Formula; Space group; Functional; Hole effective mass m_h* in the (001) plane [m_e]; Hole effective mass along the c axis [m_e]
trigonal Fr3H2I; P-3m1; r²SCAN+rVV10; 1.1; 2.7